Simulation summary

[r2SCAN meta-GGA] Cu2GeTe2S in Imm2, (010) surface: surface energy = 0.26 J/m2
[r2SCAN meta-GGA] WC-type VN: shear modulus = 279 GPa, Young's modulus = 664 GPa; vs experiment: VN (NaCl type, Fm-3m): shear modulus = 142 GPa; VN (cubic, Fm-3m): Young's modulus = 380 GPa (298 K)